Ru (0001), bare, tetrakis(dimethylamido)titanium adsorbed on a full inhibitor layer of butanethiol (bound by BuSH → C4H9S* + ½ H2; 5.7 per nm²), less one molecule per cell,, 10 Pa gas pressure, 1.57 nm² cell
functional: transition-state theory on r²SCAN+rVV10
remark: not checked against measurements; with estimated vibrations
log10 of the equilibrium fractional coverage by the intact molecule, ignoring reactions (250 °C): -9.6

acid hydrolysis of the B-O bond in BF₂-OSi(OH)₃ (a borosilicate glass cluster model) with H₃O⁺ in aqueous solution, 1 M etchant, 3 more waters treated explicitly, associative channel
functional: ωB97M-V/C-PCM//B3LYP-D4
remark: this method missed its lab check; no saddle was found, so a constrained structure stands in for it; probably too high, as the hydronium must stay beside the bond
Gibbs energy of the third transition state relative to the separated reactants (B-O breaks and H transfer, 25 °C): 59.6 kJ/mol

substitutional Ge at a top-layer Si site of the Si-terminated Mo₃Si(110) surface
functional: r²SCAN+rVV10 on rescaled rev-vdW-DF2 geometries
remark: the same calculation in rev-vdW-DF2 missed its lab check on pure metals
substitution energy (Ge taken from solid Ge, Si returned to solid Si): -0.02 eV
segregation energy (from the like site 3.2 Å deep, negative if this site is favored): -0.65 eV

C (No. 227), (111)[112̄] shear with a fixed superimposed hydrostatic pressure of 8 GPa, other stresses relaxed to their hydrostatic values, stress and strain in excess of the hydrostatic preload
functional: RPBE
true shear stress (at 34.1% shear strain): 90.2 GPa